Computed values

Formula; Symmetry; Case; Method; Remark; Formation energy E_f [eV]
Pt8Au; I4/mmm; neutral Pt vacancy (next to 1 Au and 11 Pt), 27-atom cell, Pt-rich; DFT (PBEsol); -; 1.0
Sc6NbO12; No. 148; neutral point defect Nb_Sc, relative to the pure elements, supercell of 38 atoms; TM; doubtful: it includes the strain energy of another functional's geometry; -2.8
MgAg5Zn; No. 123; neutral point defect Zn_Ag (11-fold site), relative to the pure elements, supercell of 28 atoms; HSE06 hybrid DFT; doubtful: it includes the strain energy of another functional's geometry; 0.1
BaNbAs; No. 129; neutral point defect V_Ba, relative to the pure elements, supercell of 24 atoms; MS-PBEl; doubtful: it includes the strain energy of another functional's geometry; 1.9
InGaZnO4; R3m; neutral Ag interstitial, 28-atom cell, from the pure elements; HSE06 hybrid DFT; doubtful: it includes the strain energy of another functional's geometry; 5.5
BaPd8P2; No. 12; neutral point defect V_P, relative to the pure elements, supercell of 33 atoms; HSE06 hybrid DFT; doubtful: it includes the strain energy of another functional's geometry; 3.2
ZrCoPt2; I4/mmm; neutral Zr vacancy, 36-atom cell, from the pure elements; r2SCAN meta-GGA; -; 4.5
BeCdZn2S4; No. 160; neutral point defect Zn_Be, relative to the pure elements, supercell of 32 atoms; DFT (PBEsol); -; 0.2
Ba2AuCu; No. 38; neutral point defect V_Ba (6-fold site), relative to the pure elements, supercell of 24 atoms; HSE06 hybrid DFT; doubtful: it includes the strain energy of another functional's geometry; 1.5
Mn2Zn5Ga; No. 55; neutral point defect H_i, relative to the pure elements, supercell of 32 atoms; r2SCAN meta-GGA; -; 0.7
Hf2Nb2CN3; No. 123; neutral point defect V_Hf (next to 2 C and 4 N), relative to the pure elements, supercell of 32 atoms; DFT-LDA; doubtful: it includes the strain energy of another functional's geometry; 4.2
ZrNbSb; No. 62; neutral point defect V_Sb, relative to the pure elements, supercell of 24 atoms; SOGGA11; doubtful: it includes the strain energy of another functional's geometry; 3.6
Mg2Zn3SSe4; No. 160; neutral point defect V_Se (next to 4 Mg), relative to the pure elements, supercell of 40 atoms; HSE06 hybrid DFT; doubtful: it includes the strain energy of another functional's geometry; 4.1
CaSb3; No. 12; neutral point defect Sb_i, 32-site supercell, μ_Sb at the Sb-rich limit; r2SCAN meta-GGA; -; 1.6
Y3Fe2B2N3; I4/mmm; neutral Fe vacancy, 50-atom cell, from the pure elements; DFT (PBEsol); -; 2.5
LaScZn4; No. 216; neutral point defect V_Zn, relative to the pure elements, supercell of 24 atoms; MS0; doubtful: it includes the strain energy of another functional's geometry; 1.5
Zn2Cr3GaSe8; No. 166; neutral point defect V_Zn, relative to the pure elements, supercell of 28 atoms; MACE-MPA-0 (machine-learned potential); not the ground state; 1.4
Ti4AgCu3Al4; Amm2; neutral Al-on-Ti antisite (next to 1 Ag, 5 Al, 6 Cu and 4 Ti), 36-atom cell, from the pure elements; r2SCAN+D3(BJ); -; 0.8
IrNiSi; No. 129; neutral point defect Si_Ni, relative to the pure elements, supercell of 24 atoms; MACE-MPA-0 (machine-learned potential); -; 0.7
Ca3InN3; No. 176; neutral point defect H_i, relative to the pure elements, supercell of 28 atoms; r2SCAN meta-GGA; -; -0.3
PbPdF4; No. 140; neutral point defect Pd_i, relative to the pure elements, supercell of 24 atoms; optB88-vdW; doubtful: it includes the strain energy of another functional's geometry; 2.3
Ge6STe5; No. 1; neutral point defect V_Ge (site 6 of 6), relative to the pure elements, supercell of 24 atoms; DFT (PBEsol); -; 0.5
TiFeNiAl; F-43m; neutral Al vacancy, 32-atom cell, from the pure elements; DFT (PBEsol); -; 3.7
NbWTe4; P-3m1; neutral W vacancy, 48-atom cell, from the pure elements; rev-vdW-DF2; doubtful: it includes the strain energy of another functional's geometry; 2.0